Computed values

MACE-MPA-0 (machine-learned potential) gives substitutional Pd on the Cu site (next to 3 Cu and 3 Si) in Ca2Cu4GeSi [P-3m1, #164] (substitution level 1/16) an energy of substitution of -0.9 eV.
PET-OMat-S (machine-learned potential) predicts that substitutional Sb on the Si site in Si3Zr5 [P-31m, #162] (substitution level 1/18) has an energy of substitution of 0.4 eV.
BLYP predicts that substitutional W on the Nb site in δ′-NNb [P6_3/mmc, #194] (substitution level 1/18) (remark: doubtful: it includes the strain energy of another functional's geometry) has an energy of substitution of 2.0 eV.
OFR2 predicts that substitutional Mo on the Al site in AlCV2 MAX phase (substitution level 1/8) (remark: doubtful: it includes the strain energy of another functional's geometry) has an energy of substitution of 1.2 eV.
LDA gives substitutional Sb on the In site in InNi3 [Pm-3m, #221] (substitution level 1/8) (remark: doubtful: it includes the strain energy of another functional's geometry) an energy of substitution of -0.4 eV.
r2SCAN gives substitutional Pd on the Ir site (site 1 of 2) in B4Ir4RhY2 [Fmmm, #69] (substitution level 1/12) an energy of substitution of 0.9 eV.
PET-OMat-S (machine-learned potential) gives substitutional vanadium on the Cr site (site 1 of 2) in Cr3Se4 [P-1, #2] (substitution level 1/12) (remark: doubtful) an energy of substitution of -0.5 eV.
r²SCAN+SOC predicts that P substituting for Te (site 1 of 3) in Cd2Hg2STe3 [Pmm2] (1 in 12) (remark: doubtful: it includes the strain energy of another functional's geometry) has an energy of substitution of 1.2 eV.
OFR2 gives substitutional Bi on the Pb site (next to 3 S and 3 Se) in Pb4S2SeTe [R-3m, #166] (substitution level 1/16) (remark: doubtful: it includes the strain energy of another functional's geometry) an energy of substitution of 1.1 eV.
PBEsol gives substitutional Ca on the Ba site (18-fold site) in Ba3Ge16Ir4 [Fmmm, #69] (substitution level 1/6) an energy of substitution of 0.8 eV.
LDA gives substitutional Au on the Se site (4-fold site) in Bi2O10Se3 [C2/c, #15] (substitution level 1/6) (remark: doubtful: it includes the strain energy of another functional's geometry) an energy of substitution of 6.3 eV.
OFR2 predicts that substitutional Zr on the Hf site (site 2 of 3) in C6Hf3NbTa2 [P3m1, #156] (substitution level 1/9) (remark: doubtful: it includes the strain energy of another functional's geometry) has an energy of substitution of 0.2 eV.
HSE06 gives substitutional Na on the Sr site in Pt3SnSr2 [R-3m, #166] (substitution level 1/8) an energy of substitution of 0.7 eV.
LDA predicts that substitutional K on the La site in Bi5La3Ti [P6_3/mcm, #193] (substitution level 1/12) (remark: doubtful: it includes the strain energy of another functional's geometry) has an energy of substitution of 1.7 eV.
r2SCAN predicts that Ga substituting for V in ZnV2O4 [I41/amd] (1 in 8) (remark: doubtful: the cells may be in different spin or electronic states, so their differences needn't come from the stated change) has an energy of substitution of 1.2 eV.
r²SCAN+SOC gives Sr substituting for Ba (6-fold site) in Ba2Ca2PBiO [I4mm] (1 in 10) (remark: doubtful: it includes the strain energy of another functional's geometry) an energy of substitution of 0.0 eV.
PBEsol predicts that substitutional Sn on the In site in InLaZn [P6_3mc, #186] (substitution level 1/8) has an energy of substitution of -0.5 eV.
r2SCAN predicts that substitutional Al on the Pb site (site 3 of 5) in CdPb5Se3Te3 [Pmm2, #25] (substitution level 1/10) has an energy of substitution of 0.6 eV.
HSE06 gives La substituting for Ba in BaSrBiSbO6 [R3] (1 in 4) an energy of substitution of 0.0 eV.
PBEsol predicts that P substituting for S (site 2 of 2) in CsScS2 [R3m] (1 in 14) has an energy of substitution of 3.2 eV.
PBEsol gives substitutional P on the Se site (next to 2 Pb and 4 Sn) in PbSe2Sn [P-1, #2] (substitution level 1/12) an energy of substitution of 1.2 eV.
PBEsol predicts that Ta substituting for W in WAlO4 [Cmmm] (1 in 4) (remark: doubtful: the cell's symmetry or starting geometry may have kept it from a lower structure) has an energy of substitution of -2.5 eV.
PBEsol+D3(BJ) gives substitutional Pb on the Cu site in BrCuH6N2 [C2/c, #15] (substitution level 1/4) (remark: doubtful: it includes the strain energy of another functional's geometry) an energy of substitution of 0.8 eV.
SevenNet-0+D3(BJ) (machine-learned potential) gives substitutional Se on the O site (4-fold site) in orthorhombic LaO3Sc [Pnma, #62] (substitution level 1/24) an energy of substitution of 4.7 eV.